Compound  Space group  Case  Theory  Remark  Result
HfZrO4  Pc  Al on Hf's site, net spin 1 μB at charge 0 and 0 μB at charge -1  HISS  the same atoms are lower as another defect; such barriers missed their lab check, and real ones can be far lower  classical capture barrier from the configuration-coordinate curves (electron capture at charge 0) 2.00 eV; Marcus capture barrier (electron capture at charge 0) 1.68 eV
O interstitial near the amorphous Al2O3/monolayer MoS2 interface  -  in a-Al2O3 2.1 Å from interface 1, nearest neighbours 1 Al + 1 O when q = +2, 2 Al + 1 H when q = -2  HISS  one site in one model; the defect moves or rebonds away from this site; the same calculation in HSE06 missed its lab check  effective correlation energy U (charge -1) -1.35 eV
a-In–Ga–Zn–O with cation ratio In:Ga:Zn = 2:1:2  -  Ga atom (bonded to 4 O; 3.51 Å from the defect) at an O vacancy (charge +2; the missing O was bonded to 2 In, 1 Ga and 1 Zn; nearest metals Ga at 1.6 Å, Zn at 1.9 Å, In at 2.5 Å, In at 2.7 Å and In at 3.3 Å)  DFT (r2SCAN)  such values missed their lab check; a learned potential made the glass; includes a lasting rearrangement of the glass  quadrupole coupling C_Q of ⁷¹Ga -8.8 MHz; field-gradient asymmetry η 0.70
amorphous phase of InGaZnO4 (3 K/ps quench)  -  O atom (bonded to 1 In, 1 Ga and 1 Zn; 2.61 Å from the defect) at interstitial H (charge -1; as a hydroxyl; nearest metals Ga at 2.3 Å, Zn at 2.4 Å, Zn at 2.5 Å, Zn at 2.6 Å and In at 2.6 Å)  DFT (r2SCAN)  not checked against measurements; a learned potential made the glass; it may ionize in a larger cell; metals trap two of the electrons, and in HSE06 such forms are almost never as stable as charge +1; without the cell's charged background, about 0.2 eV higher per unit of positive charge; with the core hole its sign may differ  initial-state O 1s binding-energy shift (relative to its element's mean in the defect-free film) -0.23 eV; initial-state O 1s binding-energy shift (relative to the same atom without the defect) 0.07 eV
F-terminated bixbyite In2O3(111) (3.4 F nm⁻²)  -  ligand transfer F* + Si(CH3)3(NMe2) → NMe2* + SiF(CH3)3, which hands NMe2 to a top In atom (originally bonded to 3 O and 3 F), 1.78 nm² slab cell  r²SCAN+rVV10  this method missed its lab check on barriers; a higher saddle may lie on the way; the barrier may be largely the molecule's release from another site; the reagent may bind far more strongly at the surface's O  activation barrier (from the adsorbed state) 1.78 eV
zinc-blende InP  F-43m  N on P's site next to a vacancy of In, charge -2, spin 1/2, about Cs symmetry, nucleus: P with 3 In at 2.55 to 2.56 Å, with the most spin  r²SCAN on HSE06 geometries  the isotropic part lacks core polarization  isotropic ³¹P hyperfine coupling a 381 MHz; axial ³¹P hyperfine coupling b (A∥ = a + 2b) 226 MHz
monoclinic HfO2  -  Cu interstitial neighboring a substitutional N impurity at the O site (Cu_i–N_O), charge -1, spin 1/2, on the O site with 4 Hf at a mean 2.20 Å, about C1 symmetry, nucleus: O with 4 Hf at 2.06 to 2.34 Å and 1 Cu at 2.24 Å, 2.24 Å from the atom with the most spin  PBEsol on HSE06 geometries  this charge is never the stable one  isotropic ¹⁷O hyperfine coupling a -39.4 MHz; axial ¹⁷O hyperfine coupling b (A∥ = a + 2b) -9.62 MHz; quadrupole coupling eQVzz/h of ¹⁷O 1.23 MHz; net spin on the atom (in its Voronoi cell) 0.072 electrons
splitting of surface-bound Rh(CF3C(O)CC(CF3)O)(CO)2 into surface-bound Rh(CO)2 and CF3C(O)CC(CF3)O on rhodium(211)  -  -  RPBE//rev-vdW-DF2  this method puts whole depositions too far uphill  reaction energy (each species adsorbed separately) 0.75 eV
α-cristobalite SiO2(101) with 4.9 single silanols per nm²  -  loss peak (mostly the antisymmetric Si-O stretch of O bonded to two Si) in the infrared difference spectrum (after less before, reacting groups only, field normal to the surface, 20 cm-1 line width) of the step O-SiMe3* + SiCl4 → O-SiCl3* + SiMe3Cl (earlier: SiMe3(NMe2) binds at O-H and loses NMe2 as HNMe2), 1.6 nm² cell  r²SCAN+rVV10  not checked against measurements; the product may have lower forms  infrared intensity lost (per cell, as that of one line of the same height) 350 km/mol
Al(CH3)2Cl* → Al(CH3)2* + Cl* over Al-terminated RuAl(100) in the presence of 6.5 CH3 per nm²  -  slab cell with a surface area of 1.07 nm²  harmonic transition-state theory on r²SCAN+rVV10//rev-vdW-DF2  the same calculation in rev-vdW-DF2 missed its lab check on clean surfaces' barriers; the saddle has no imaginary mode on a rigid slab; the layer rearranges into a higher form than its reference, and a lower one may exist; may be too fast, as any rise to the separated fragments isn't counted  log10 of the reaction probability per collision from the gas (300 °C, if the layer doesn't block it) -11.4
reaction HfCp2N* + H* → HfCpN* + CpH* on Hf/N-terminated HfN(100)  -  -  rev-vdW-DF2  this method missed its lab check; an adsorbate's ring lies on the surface, and has nearly left its metal; the saddle is only one stage's, and another may be higher; the barrier may be far too high, as the path may not begin at the reactant's lowest pose; DFT didn't follow the whole path  activation barrier from the separately adsorbed reactants 2.13 eV
amorphous In-Zn mixed oxide with a molar In-to-Zn ratio of 1:5  -  In atom (neighbours O at 2.03, 2.10, 2.12 and 2.20 Å; nearest metal Zn at 2.86 Å; 1.77 Å from the defect) with the most spin in its sphere at an O vacancy with one H 3.3 Å away (charge 0; as H on metal; the missing O was bonded to 4 Zn; the metals nearest to the vacant site are In at 1.8 Å, Zn at 2.0 Å, Zn at 2.1 Å, In at 2.5 Å and Zn at 3.4 Å)  DFT (r2SCAN)  a learned potential made the glass; it may ionize in a larger cell; this form is never the stable one in HSE06  net s spin on the atom (in its PAW sphere) 0.034 electrons; net p spin on the atom (in its PAW sphere) 0.054 electrons; net d spin on the atom (in its PAW sphere) 0.014 electrons